{"formula": "α-quartz SiO2", "sg": "P3_221", "case": "complex formed by an oxygen-site vacancy and a substitutional fluorine impurity at the oxygen site (V(O)–F(O)), net charge +1 e", "xc": "r²SCAN", "Bader charge of O (one atom 3.8 Å from the defect's centre) [e]": -1.60, "Bader charge of O (one atom 4.1 Å from the defect's centre) [e]": -1.61, "Bader charge of O (one atom 4.3 Å from the defect's centre) [e]": -1.62}